amorphous InGaZnO4 (cooled at 270 K/ps), O atom (bonded to 1 Ga and 2 Zn; to 1 In, 1 Ga and 2 Zn without the defect; 2.46 Å from the defect) at an O vacancy (charge +2; the missing O was bonded to 1 Ga and 2 Zn; nearest metals Zn at 2.2 Å, Zn at 2.4 Å, Ga at 2.5 Å, Ga at 2.7 Å and Ga at 2.7 Å) by LAK on r2SCAN geometries (remark: such values missed their lab check; a learned potential made the glass; includes a lasting rearrangement of the glass) -> ¹⁷O quadrupolar coupling constant C_Q 5.03 MHz